Computed values

| crystal | system | theory | remark | quadrupole coupling C_Q of ²H [MHz] | field-gradient asymmetry η |
|---|---|---|---|---|---|
| InGaZnO₄ (amorphous, quench rate = 270 K/ps) | H atom (neighbours Zn at 1.66 Å (which has 3 O), Zn at 1.66 Å (3 O); nearest O at 2.66 and 2.76 Å) at an O vacancy with one H 3.5 Å away (charge -1; as H on metal; the missing O was bonded to 1 In and 3 Zn; the metals nearest to the vacant site are In at 1.6 Å, In at 1.8 Å, Zn at 2.0 Å, Zn at 3.6 Å and In at 3.9 Å) | LAK on r2SCAN geometries | such values missed their lab check, which had only other elements; a learned potential made the glass; metals trap two of the electrons, and in HSE06 such forms are almost never as stable as charge +1; includes a lasting rearrangement of the glass | 0.067 | 0.47 |
| amorphous In-Ga mixed oxide with a molar In-to-Ga ratio of 1:1 | H atom (neighbours Ga at 1.76 Å (which has 4 O), In at 1.86 Å (5 O); nearest O at 2.38 and 2.53 Å) at interstitial H (charge -1; as H on metal; nearest metals Ga at 1.8 Å, In at 1.9 Å, In at 3.0 Å, In at 3.6 Å and In at 3.7 Å) | LAK on r2SCAN geometries | such values missed their lab check, which had only other elements; a learned potential made the glass; usually not the lowest form at this charge; includes a lasting rearrangement of the glass | 0.084 | 0.05 |
| amorphous In-Zn oxide (In:Zn = 1:3) | H atom (of a hydroxyl; nearest O at 1.073 and 1.34 Å; its O has Zn at 1.91 Å (which has 4 O), In at 2.16 Å (5 O), In at 2.17 Å (6 O)) at interstitial H (charge +1; as a hydroxyl; nearest metals Zn at 2.4 Å, Zn at 2.5 Å, In at 2.6 Å, In at 2.7 Å and In at 2.7 Å) | HSE06 on r2SCAN geometries | such values missed their lab check, which had only other elements; a learned potential made the glass | 0.076 | 0.13 |
| amorphous Ga-Zn oxide (Ga:Zn = 1:1) | H atom (of a hydroxyl; nearest O at 0.999 and 1.65 Å; its O has Ga at 1.89 Å (which has 4 O), Ga at 2.15 Å (5 O)) at interstitial H (charge +1; as a hydroxyl; nearest metals Ga at 2.4 Å, Zn at 2.6 Å, Zn at 2.6 Å, Ga at 2.6 Å and Zn at 2.7 Å) | r2SCAN meta-GGA | such values missed their lab check, which had only other elements; a learned potential made the glass | 0.194 | 0.13 |
| amorphous phase of In-Ga-Zn-O with 10:1:1 cation stoichiometry | H atom (neighbours In at 1.83 Å (which has 5 O), In at 2.08 Å (5 O); nearest O at 2.53 and 2.79 Å) at an O vacancy holding two H (charge 0; as two H on metals; the missing O was bonded to 2 Ga and 1 Zn; nearest metals Ga at 1.6 Å, Ga at 2.1 Å, Zn at 2.1 Å, Ga at 3.2 Å and In at 3.5 Å) | r2SCAN meta-GGA | such values missed their lab check, which had only other elements; a learned potential made the glass; includes a lasting rearrangement of the glass | 0.062 | 0.09 |
| amorphous In-Ga-Zn oxide (In:Ga:Zn = 1:1:2) | H atom (of a hydroxyl; nearest O at 0.988 and 2.45 Å; its O has Zn at 1.98 Å (which has 4 O), In at 2.27 Å (5 O), In at 2.31 Å (5 O); H at 1.59 Å) at two interstitial H from a split H2 (charge 0; as one H on metal and a hydroxyl; the metals nearest to either H are Zn at 1.6 Å, Zn at 2.5 Å, In at 2.6 Å, In at 2.6 Å and In at 2.8 Å) | r2SCAN meta-GGA | such values missed their lab check, which had only other elements; a learned potential made the glass | 0.227 | 0.01 |
| amorphous phase of In-Ga-Zn-O with 1:3:6 cation stoichiometry | H atom (neighbours Zn at 1.69 Å (which has 4 O), Zn at 1.91 Å (4 O), Zn at 2.00 Å (4 O); nearest O at 2.58 and 2.59 Å) at interstitial H (charge -1; as H on metal; nearest metals Zn at 1.7 Å, Zn at 1.9 Å, Zn at 2.0 Å, Zn at 3.1 Å and Zn at 3.4 Å) | LAK on r2SCAN geometries | such values missed their lab check, which had only other elements; a learned potential made the glass; usually not the lowest form at this charge; includes a lasting rearrangement of the glass | -0.039 | 0.85 |
| amorphous In-Ga oxide (In:Ga = 1:5) | H atom (neighbours Ga at 1.54 Å (which has 3 O), In at 2.33 Å (5 O); nearest O at 2.43 and 2.69 Å) at an O vacancy holding two H (charge 0; as two H on metals; the missing O was bonded to 1 In and 2 Ga; nearest metals Ga at 2.0 Å, In at 2.0 Å, Ga at 2.4 Å, Ga at 3.0 Å and Ga at 3.2 Å) | LAK on r2SCAN geometries | such values missed their lab check, which had only other elements; a learned potential made the glass | 0.091 | 0.17 |
| amorphous phase of In-Ga-Zn-O with 1:2:1 cation stoichiometry | H atom (neighbours Zn at 1.60 Å (which has 3 O), Zn at 1.77 Å (3 O); nearest O at 2.62 and 2.81 Å) at interstitial H (charge -1; as H on metal; nearest metals Zn at 1.6 Å, Zn at 1.8 Å, Zn at 2.9 Å, In at 3.3 Å and Ga at 3.5 Å) | r2SCAN meta-GGA | such values missed their lab check, which had only other elements; a learned potential made the glass; usually not the lowest form at this charge; includes a lasting rearrangement of the glass | 0.074 | 0.20 |
| amorphous phase of In-Ga-Zn-O with 1:4:1 cation stoichiometry | H atom (neighbours Ga at 1.55 Å (which has 3 O); nearest O at 2.55 and 2.60 Å) at an O vacancy holding two H (charge 0; as two H on metals; the missing O was bonded to 2 Ga and 1 Zn; nearest metals Ga at 1.8 Å, Ga at 2.4 Å, Zn at 2.6 Å, Ga at 3.0 Å and Ga at 3.6 Å) | HSE06 on r2SCAN geometries | such values missed their lab check, which had only other elements; a learned potential made the glass; includes a lasting rearrangement of the glass | 0.080 | 0.06 |
| amorphous In-Ga-Zn oxide (In:Ga:Zn = 2:1:1) | H atom (neighbours Ga at 1.61 Å (which has 5 O); nearest O at 2.53 and 2.60 Å) at interstitial H (charge -1; as H on metal; nearest metals Ga at 1.6 Å, In at 2.6 Å, Ga at 2.7 Å, Zn at 2.7 Å and Ga at 2.8 Å) | r2SCAN meta-GGA | such values missed their lab check, which had only other elements; a learned potential made the glass; usually not the lowest form at this charge | 0.058 | 0.09 |
| amorphous phase of In-Ga-Zn-O with 2:3:1 cation stoichiometry | H atom (neighbours In at 1.86 Å (which has 4 O), In at 1.96 Å (5 O); nearest O at 2.39 and 2.57 Å) at interstitial H (charge -1; as H on metal; nearest metals In at 1.9 Å, In at 2.0 Å, Ga at 2.7 Å, In at 3.1 Å and Zn at 3.2 Å) | HSE06 on r2SCAN geometries | such values missed their lab check, which had only other elements; a learned potential made the glass; usually not the lowest form at this charge; includes a lasting rearrangement of the glass | 0.066 | 0.07 |
| amorphous In-Ga mixed oxide with a molar In-to-Ga ratio of 1:2 | H atom (of a hydroxyl; nearest O at 0.994 and 1.62 Å; its O has Ga at 1.91 Å (which has 4 O), Ga at 2.27 Å (6 O), In at 2.59 Å (6 O)) at an O vacancy holding two H (charge +2; as one H on metal and a hydroxyl; the missing O was bonded to 2 In and 1 Ga; nearest metals Ga at 1.9 Å, In at 2.3 Å, In at 2.4 Å, In at 3.4 Å and Ga at 3.5 Å) | r2SCAN meta-GGA | such values missed their lab check, which had only other elements; a learned potential made the glass; includes a lasting rearrangement of the glass | 0.206 | 0.10 |
| amorphous form of In₂O₃ | H atom (neighbours In at 1.85 Å (which has 5 O), In at 2.02 Å (5 O); nearest O at 2.54 and 2.71 Å) at an O vacancy holding one H (charge -1; as H on metal; the missing O was bonded to 4 In; nearest metals In at 1.9 Å, In at 2.2 Å, In at 2.4 Å, In at 2.4 Å and In at 3.4 Å) | HSE06 on r2SCAN geometries | such values missed their lab check, which had only other elements; a learned potential made the glass; it may ionize in a larger cell; metals trap two of the electrons, and in HSE06 such forms are almost never as stable as charge +1; includes a lasting rearrangement of the glass; the sign means little, as η is near 1 | 0.036 | 0.98 |
| amorphous phase of In-Ga-Zn-O with 3:2:1 cation stoichiometry | H atom (of a hydroxyl; nearest O at 1.008 and 1.63 Å; its O has Ga at 1.99 Å (which has 5 O), In at 2.25 Å (6 O), In at 2.28 Å (6 O)) at interstitial H (charge +1; as a hydroxyl; nearest metals In at 2.6 Å, In at 2.6 Å, Ga at 2.6 Å, Ga at 2.7 Å and In at 3.0 Å) | LAK on r2SCAN geometries | such values missed their lab check, which had only other elements; a learned potential made the glass | 0.176 | 0.08 |
| amorphous Ga-Zn mixed oxide with a molar Ga-to-Zn ratio of 2:1 | H atom (neighbours Zn at 1.75 Å (which has 2 O), Ga at 1.82 Å (4 O), Zn at 2.19 Å (4 O); nearest O at 2.32 and 2.37 Å) at an O vacancy with one H 2.3 Å away (charge -1; as H on metal; the missing O was bonded to 2 Ga and 1 Zn; the metals nearest to the vacant site are Zn at 1.2 Å, Ga at 1.7 Å, Ga at 2.5 Å, Ga at 3.0 Å and Ga at 3.1 Å) | HSE06 on r2SCAN geometries | such values missed their lab check, which had only other elements; a learned potential made the glass; metals trap two of the electrons | 0.038 | 0.69 |
| amorphous In-Zn mixed oxide with a molar In-to-Zn ratio of 5:1 | H atom (neighbours In at 2.02 Å (which has 5 O), In at 2.13 Å (4 O), In at 2.40 Å (5 O); nearest O at 2.56 and 2.69 Å) at an O vacancy holding one H (charge +1; as H on metal; the missing O was bonded to 4 In; nearest metals In at 2.1 Å, In at 2.2 Å, In at 2.2 Å, In at 2.4 Å and In at 3.8 Å) | HSE06 on r2SCAN geometries | such values missed their lab check, which had only other elements; a learned potential made the glass; includes a lasting rearrangement of the glass | 0.035 | 0.08 |
| amorphous Ga-Zn mixed oxide with a molar Ga-to-Zn ratio of 5:1 | H atom (of a hydroxyl; nearest O at 0.968 and 2.15 Å; its O has Ga at 1.90 Å (which has 3 O), Ga at 1.97 Å (5 O)) at interstitial H (charge -1; as a hydroxyl; nearest metals Ga at 2.4 Å, Ga at 2.5 Å, Zn at 2.8 Å, Ga at 2.9 Å and Ga at 3.0 Å) | HSE06 on r2SCAN geometries | such values missed their lab check, which had only other elements; a learned potential made the glass; metals trap two of the electrons; includes a lasting rearrangement of the glass | 0.289 | 0.05 |
| amorphous In-Zn mixed oxide with a molar In-to-Zn ratio of 2:1 | H atom (neighbours In at 1.88 Å (which has 5 O), In at 2.11 Å (5 O); nearest O at 2.73 and 2.87 Å) at an O vacancy holding one H (charge +1; as H on metal; the missing O was bonded to 3 In and 1 Zn; nearest metals In at 2.1 Å, In at 2.2 Å, In at 2.5 Å, Zn at 2.7 Å and In at 3.6 Å) | HSE06 on r2SCAN geometries | such values missed their lab check, which had only other elements; a learned potential made the glass; includes a lasting rearrangement of the glass | 0.050 | 0.06 |
| amorphous In-Ga-Zn oxide (In:Ga:Zn = 4:1:1) | H atom (neighbours In at 1.80 Å (which has 5 O), In at 2.18 Å (4 O); nearest O at 2.54 and 2.55 Å) at an O vacancy with one H 4.0 Å away (charge -1; as H on metal; the missing O was bonded to 4 In; the metals nearest to the vacant site are In at 1.7 Å, In at 1.9 Å, In at 2.0 Å, Zn at 3.7 Å and Ga at 3.8 Å) | LAK on r2SCAN geometries | such values missed their lab check, which had only other elements; a learned potential made the glass; metals trap two of the electrons, and in HSE06 such forms are almost never as stable as charge +1 | 0.061 | 0.20 |
| amorphous In-Ga mixed oxide with a molar In-to-Ga ratio of 3:1 | H atom (neighbours In at 1.80 Å (which has 4 O), In at 2.04 Å (5 O); nearest O at 2.54 and 2.55 Å) at interstitial H (charge -1; as H on metal; nearest metals In at 1.8 Å, In at 2.0 Å, Ga at 2.9 Å, In at 3.1 Å and In at 3.3 Å) | r2SCAN meta-GGA | such values missed their lab check, which had only other elements; a learned potential made the glass; usually not the lowest form at this charge | 0.044 | 0.56 |
| amorphous In-Zn mixed oxide with a molar In-to-Zn ratio of 1:1 | H atom (of a hydroxyl; nearest O at 0.980 and 1.82 Å; its O has Zn at 1.93 Å (which has 4 O), Zn at 1.94 Å (4 O)) at interstitial H (charge -1; as a hydroxyl; nearest metals Zn at 2.5 Å, Zn at 2.6 Å, Zn at 2.7 Å, In at 2.9 Å and Zn at 3.2 Å) | LAK on r2SCAN geometries | such values missed their lab check, which had only other elements; a learned potential made the glass; it may ionize in a larger cell; metals trap two of the electrons, and in HSE06 such forms are almost never as stable as charge +1 | 0.243 | 0.08 |
| amorphous In-Ga-Zn oxide (In:Ga:Zn = 5:1:3) | H atom (neighbours In at 1.81 Å (which has 4 O), In at 1.90 Å (5 O); nearest O at 2.51 and 2.59 Å) at interstitial H (charge -1; as H on metal; nearest metals In at 1.8 Å, In at 1.9 Å, Zn at 2.7 Å, Zn at 3.4 Å and In at 3.4 Å) | r2SCAN meta-GGA | such values missed their lab check, which had only other elements; a learned potential made the glass; usually not the lowest form at this charge; includes a lasting rearrangement of the glass | 0.071 | 0.13 |
| amorphous phase of In-Ga-Zn-O with 3:1:1 cation stoichiometry | H atom (of a hydroxyl; nearest O at 1.015 and 1.59 Å; its O has Ga at 1.93 Å (which has 4 O), Zn at 2.08 Å (5 O), In at 2.22 Å (6 O)) at interstitial H (charge -1; as a hydroxyl; nearest metals Ga at 2.4 Å, Zn at 2.5 Å, In at 2.6 Å, In at 2.8 Å and In at 2.9 Å) | LAK on r2SCAN geometries | such values missed their lab check, which had only other elements; a learned potential made the glass; it may ionize in a larger cell; metals trap two of the electrons, and in HSE06 such forms are almost never as stable as charge +1; includes a lasting rearrangement of the glass | 0.156 | 0.08 |
| amorphous phase of In-Ga-Zn-O with 5:1:6 cation stoichiometry | H atom (neighbours Zn at 1.66 Å (which has 3 O), Zn at 1.71 Å (3 O); nearest O at 2.60 and 2.64 Å) at an O vacancy holding one H (charge -1; as H on metal; the missing O was bonded to 1 In, 1 Ga and 2 Zn; nearest metals Ga at 1.5 Å, Zn at 1.9 Å, In at 2.0 Å, Zn at 2.7 Å and Zn at 2.8 Å) | LAK on r2SCAN geometries | such values missed their lab check, which had only other elements; a learned potential made the glass; it may ionize in a larger cell; metals trap two of the electrons, and in HSE06 such forms are almost never as stable as charge +1 | 0.067 | 0.40 |
| amorphous Ga-Zn oxide (Ga:Zn = 1:5) | H atom (neighbours Zn at 1.61 Å (which has 3 O), Zn at 1.71 Å (5 O); nearest O at 2.49 and 2.53 Å) at interstitial H (charge -1; as H on metal; nearest metals Zn at 1.6 Å, Zn at 1.7 Å, Zn at 2.7 Å, Zn at 2.9 Å and Zn at 3.0 Å) | r2SCAN meta-GGA | such values missed their lab check, which had only other elements; a learned potential made the glass; usually not the lowest form at this charge; includes a lasting rearrangement of the glass | 0.082 | 0.19 |
| amorphous form of Ga₂O₃ | H atom (neighbours Ga at 1.58 Å (which has 2 O), Ga at 1.90 Å (4 O); nearest O at 2.23 and 2.49 Å) at an O vacancy with one H 2.3 Å away (charge -1; as H on metal; the missing O was bonded to 3 Ga; the metals nearest to the vacant site are Ga at 1.0 Å, Ga at 1.7 Å, Ga at 3.0 Å, Ga at 3.5 Å and Ga at 3.6 Å) | HSE06 on r2SCAN geometries | such values missed their lab check, which had only other elements; a learned potential made the glass; metals trap two of the electrons; includes a lasting rearrangement of the glass | 0.093 | 0.13 |
| amorphous In-Zn mixed oxide with a molar In-to-Zn ratio of 1:5 | H atom (neighbours Zn at 1.70 Å (which has 3 O), In at 2.08 Å (5 O); nearest O at 2.86 and 2.87 Å) at an O vacancy holding one H (charge -1; as H on metal; the missing O was bonded to 2 In and 2 Zn; nearest metals Zn at 1.8 Å, In at 2.3 Å, In at 2.4 Å, Zn at 2.7 Å and Zn at 3.6 Å) | r2SCAN meta-GGA | such values missed their lab check, which had only other elements; a learned potential made the glass; it may ionize in a larger cell; metals trap two of the electrons, and in HSE06 such forms are almost never as stable as charge +1 | 0.051 | 0.18 |
| amorphous In-Ga mixed oxide with a molar In-to-Ga ratio of 2:1 | H atom (of a hydroxyl; nearest O at 0.967 and 2.36 Å; its O has Ga at 2.18 Å (which has 6 O), In at 2.22 Å (5 O), In at 2.45 Å (6 O)) at an O vacancy holding two H (charge +2; as one H on metal and a hydroxyl; the missing O was bonded to 2 In and 1 Ga; nearest metals Ga at 1.9 Å, In at 2.2 Å, In at 2.2 Å, In at 3.4 Å and In at 3.7 Å) | HSE06 on r2SCAN geometries | such values missed their lab check, which had only other elements; a learned potential made the glass | 0.304 | 0.01 |
| amorphous In-Ga-Zn oxide (In:Ga:Zn = 2:1:3) | H atom (of a hydroxyl; nearest O at 0.987 and 1.62 Å; its O has Ga at 1.88 Å (which has 3 O), Ga at 1.96 Å (5 O)) at interstitial H (charge -1; as a hydroxyl; nearest metals Zn at 2.4 Å, Ga at 2.5 Å, Ga at 2.5 Å, Ga at 2.6 Å and Zn at 3.3 Å) | r2SCAN meta-GGA | such values missed their lab check, which had only other elements; a learned potential made the glass; metals trap two of the electrons, and in HSE06 such forms are almost never as stable as charge +1; includes a lasting rearrangement of the glass | 0.215 | 0.10 |
| amorphous Ga-Zn mixed oxide with a molar Ga-to-Zn ratio of 1:2 | H atom (of a hydroxyl; nearest O at 0.983 and 2.09 Å; its O has Ga at 1.94 Å (which has 4 O), Zn at 2.04 Å (4 O), Zn at 2.10 Å (4 O)) at interstitial H (charge -1; as a hydroxyl; nearest metals Ga at 2.3 Å, Zn at 2.4 Å, Zn at 2.6 Å, Zn at 2.7 Å and Zn at 3.0 Å) | r2SCAN meta-GGA | such values missed their lab check, which had only other elements; a learned potential made the glass; metals trap two of the electrons, and in HSE06 such forms are almost never as stable as charge +1; includes a lasting rearrangement of the glass | 0.248 | 0.02 |
| amorphous In-Ga-Zn oxide (In:Ga:Zn = 2:1:2) | H atom (of a hydroxyl; nearest O at 0.968 and 2.09 Å; its O has Zn at 2.03 Å (which has 5 O), Zn at 2.20 Å (4 O), In at 2.28 Å (5 O)) at interstitial H (charge +1; as a hydroxyl; nearest metals Zn at 2.5 Å, Zn at 2.6 Å, In at 2.8 Å, In at 2.8 Å and In at 3.2 Å) | LAK on r2SCAN geometries | such values missed their lab check, which had only other elements; a learned potential made the glass; includes a lasting rearrangement of the glass | 0.293 | 0.01 |